Crystal & Space group & System & Functional & Remark & Result \\
\hline
W$_3$Si$_5$C$_8$ & Cm & - & DFT (r2SCAN) & - & average DOS within approximately ±0.4 eV of the Fermi level 0.198 states/eV per atom \\
InB$_4$N$_4$P & R3m & neutral vacant P site (Va$_{P}$), 40-atom simulation cell & DFT (r2SCAN) & - & average DOS within approximately ±0.4 eV of the Fermi level 0.104 states/eV per atom \\
Ba$_2$Au$_3$Sn$_4$Ge & P$\bar{4}$m2 & - & BEEF-vdW & - & average DOS within approximately ±0.4 eV of the Fermi level 0.387 states/eV per atom \\
VO$_2$(R) & - & - & DFT (r2SCAN) & - & average DOS within approximately ±0.4 eV of the Fermi level 0.463 states/eV per atom; spin polarization near the Fermi level 99.59 %; maximum atom-resolved spin moment 0.959 μ_B \\
Mn2ZnGa & P4/mmm & - & DFT (PBEsol) & - & average DOS within approximately ±0.4 eV of the Fermi level 0.578 states/eV per atom; spin polarization near the Fermi level -27.42 %; maximum atom-resolved spin moment 2.642 μ_B \\
Y$_3$Sn$_7$ & Cmmm & neutral vacant Sn site (Va$_{Sn}$) (site 1 of 4), 30-atom simulation cell & r²SCAN+D3(BJ)-ATM & - & average DOS within approximately ±0.4 eV of the Fermi level 0.358 states/eV per atom \\
GeS & Amm2 & - & OFR2 & - & average DOS within approximately ±0.4 eV of the Fermi level 0.076 states/eV per atom \\
ZrCu$_2$Ga & P6$_3$/mmc & Hf-on-Zr substitution (Hf$_{Zr}$), 1/8 substitution & DFT (PBEsol) & - & average DOS within approximately ±0.4 eV of the Fermi level 0.420 states/eV per atom \\
Sc$_{10}$Sn$_3$Sb$_3$ & P31m & In-on-Sb substitution (In$_{Sb}$), 1/9 substitution & mBEEF & - & average DOS within approximately ±0.4 eV of the Fermi level 0.753 states/eV per atom \\
Ba3Li2ZnCd3Ga6 & C2 & - & hybrid DFT (HSE06) & - & average DOS within approximately ±0.4 eV of the Fermi level 0.451 states/eV per atom \\
LiRhGa2 & Fm-3m & - & mBEEF & - & average DOS within approximately ±0.4 eV of the Fermi level 0.368 states/eV per atom \\
ScCu5 & P6/mmm & Ag substituting for Cu (6-fold site), 1 in 30 & DFT (r2SCAN) & - & average DOS within approximately ±0.4 eV of the Fermi level 0.540 states/eV per atom \\
NpNi2Si2 & I4/mmm & Al substituting for Si, 1 in 16 & DFT (PBEsol) & - & average DOS within approximately ±0.4 eV of the Fermi level 1.703 states/eV per atom; spin polarization near the Fermi level -0.34 %; M$_{tot}$ per cell 0.679 μ_B; maximum atom-resolved spin moment 3.261 μ_B \\
RuFeIr$_6$ & P4/mmm & Ni-on-Fe substitution (Ni$_{Fe}$), 1/4 substitution & DFT (r2SCAN) & doubtful & average DOS within approximately ±0.4 eV of the Fermi level 0.843 states/eV per atom; spin polarization near the Fermi level 0.06 %; M$_{tot}$ per cell 5.967 μ_B; maximum atom-resolved spin moment 3.357 μ_B \\
Ni$_2$Zn$_3$Ge & Fd$\bar{3}$m & Pt-on-Ni substitution (Pt$_{Ni}$), 1/8 substitution & BEEF-vdW & - & average DOS within approximately ±0.4 eV of the Fermi level 0.328 states/eV per atom \\
YAuSi & P6$_3$mc & neutral vacant Si site (Va$_{Si}$), 24-atom simulation cell & DFT (PBEsol) & - & average DOS within approximately ±0.4 eV of the Fermi level 0.423 states/eV per atom \\